{"formula": "Mo2WRu", "sg": "Fm-3m, no. 225", "xc": "DFT-LDA", "N(E) within ~0.2 eV of EF [states/eV per atom]": 1.228, "average Fermi velocity [10⁵ m/s]": 3.757}
{"formula": "Co2RhW", "sg": "P4/mmm, no. 123", "xc": "DFT (PBE)", "N(E) within ~0.2 eV of EF [states/eV per atom]": 0.614, "average Fermi velocity [10⁵ m/s]": 3.040, "spin polarization near the Fermi level [%]": -12.83, "largest single-site spin moment (m_max) [μB]": 0.399}
{"formula": "Hf2Ge", "sg": "I4/mcm, no. 140", "case": "at 9 GPa", "xc": "r2SCAN+D3(BJ)-ATM", "N(E) within ~0.2 eV of EF [states/eV per atom]": 0.338, "Drude plasma energy ħω_p averaged over directions [eV]": 3.948, "ωp (basal plane) [eV]": 3.124, "intraband plasma energy for polarisation parallel to the c axis [eV]": 5.220, "bulk resistivity × MFP, directional mean [10⁻¹⁶ Ω m²]": 18.14, "basal-plane ρλ [10⁻¹⁶ Ω m²]": 26.58}
{"formula": "AlB2-type yttrium diboride", "sg": "P6/mmm, no. 191", "case": "-2.4% biaxial strain in the (0001) plane", "xc": "LDA (VWN)", "N(E) within ~0.2 eV of EF [states/eV per atom]": 0.364, "average Fermi velocity [10⁵ m/s]": 5.810}
{"formula": "Pb2Si", "sg": "Fm-3m", "xc": "WC", "N(E) within ~0.2 eV of EF [states/eV per atom]": 0.413, "average Fermi velocity [10⁵ m/s]": 7.945}
{"formula": "molybdenum monoboride (MoB)", "sg": "P-6m2, no. 187", "case": "on the lattice of MoC", "xc": "DFT-LDA", "N(E) within ~0.2 eV of EF [states/eV per atom]": 0.800, "average Fermi velocity [10⁵ m/s]": 4.701}
{"formula": "cubic antiperovskite MgCNi3", "case": "+2% biaxial strain in the (001) plane", "xc": "DFT-LDA", "N(E) within ~0.2 eV of EF [states/eV per atom]": 0.870}
{"formula": "TiWC2", "sg": "Pmm2, no. 25", "xc": "PW91", "N(E) within ~0.2 eV of EF [states/eV per atom]": 0.823, "average Fermi velocity [10⁵ m/s]": 2.662}